Computed values

When Ti2Cr2C3 in C2/m is calculated with r2SCAN + spin-orbit coupling, the orbital moments (spins along [0.32 0.12 1], Cr) is -0.010 μB and the orbital moments (spins along [1 0.91 −0.87], Cr) is -0.010 μB.